Simulation summary

| formula | space group | system | theory | remark | substitutional energy [eV] |
|---|---|---|---|---|---|
| tetragonal Sc2RhPd | P4/mmm | point defect Ni_Pd, 1/8 substitution | MACE-MPA-0 (machine-learned potential) | - | 0.88 |
| orthorhombic La2PtCu3Al4 | C222 | point defect Hg_Al (site 2 of 3), 1/12 substitution | r²SCAN | - | 0.64 |
| CaNi4Sn2 | I4/mcm | Pt substituting for Ni, 1 in 16 | PBEsol | - | -0.47 |
| tetragonal Sc5AgS8 | I-4m2 | point defect P_S (next to 4 Sc), 1/16 substitution | BEEF-vdW | doubtful: it includes the strain energy of another functional's geometry | 3.02 |
| In5AlP6 | Pmm2 | Ge substituting for In (site 2 of 3), 1 in 10 | PBEsol | doubtful | 1.04 |
| tetragonal LaIrAl6 | P4/mmm | point defect Ge_Al (9-fold site), 1/24 substitution | r²SCAN | - | 0.51 |
| tetragonal Ga2S2Te | I41md | point defect Na_Ga, 1/16 substitution | r2SCAN+D3(BJ)-ATM | doubtful: it includes the strain energy of another functional's geometry | 1.03 |
| monoclinic Pb5S2Te3 | C2/m | point defect Bi_Te (site 1 of 2), 1/9 substitution | WC | doubtful: it includes the strain energy of another functional's geometry | 1.59 |
| Co2B | I4/mcm | Pd substituting for Co, 1 in 16 | PBEsol | - | 0.92 |
| cubic In3Te4 | P-43m | point defect Pb_In, 1/12 substitution | r2SCAN+D3(BJ) | doubtful: it includes the strain energy of another functional's geometry | -0.20 |
| A15 Ti3Ir | - | point defect Au_Ir, 1/8 substitution | PET-OMat-S (machine-learned potential) | - | 0.97 |
| Ca3RhZn3 | P-1 | Ga substituting for Zn (3-fold site), 1 in 12 | r²SCAN | - | -0.62 |
| hexagonal Ta4InC2P | P-6m2 | point defect Hf_Ta (site 1 of 2), 1/16 substitution | MACE-MPA-0 (machine-learned potential) | - | -0.73 |
| orthorhombic RbLiCl2 | Cmcm | point defect Se_Cl (4-fold site), 1/24 substitution | TM | doubtful: it includes the strain energy of another functional's geometry | 3.20 |
| TiTaPtAl3 | Amm2 | Ir substituting for Pt, 1 in 6 | PBEsol | - | 0.64 |
| Sc5Pt4Zn | P4/mmm | Au substituting for Pt (next to 5 Pt, 8 Sc and 1 Zn), 1 in 16 | PBEsol | - | 0.82 |
| tetragonal CaZn11 | I41/amd | point defect Cd_Zn (site 1 of 3), 1/22 substitution | PBEsol | - | 0.03 |
| monoclinic Cd4HgZn2S7 | Cm | point defect P_S (site 3 of 7), 1/21 substitution | r2SCAN+D3(BJ) | - | 2.69 |
| HgZn5S5Se | P3m1 | Cl substituting for S (site 5 of 5), 1 in 20 | r²SCAN | doubtful | 1.42 |
| monoclinic Pb2As3O6Br | P21/m | point defect Cl_Br, 1/4 substitution | PBEsol | - | -0.12 |
| tetragonal HfTaSe | P4/nmm | point defect W_Ta, 1/8 substitution | r2SCAN+D3(BJ)-ATM | - | 0.18 |
| cubic BeCd3S4 | P-43m | point defect As_S, 1/16 substitution | PBEsol | - | 2.52 |
| tetragonal magnesium germanium phosphide | I-42d | point defect Mn_Ge, 1/8 substitution | PBEsol | - | 1.08 |
| orthorhombic Ba2SrPd4Bi3 | C222 | point defect Sn_Bi (5-fold site), 1/9 substitution | rev-vdW-DF2 | doubtful: it includes the strain energy of another functional's geometry | -0.28 |